At the r²SCAN level, the (210) surface of Fe8Co [I4/mmm] shows a surface energy of 2.61 J/m².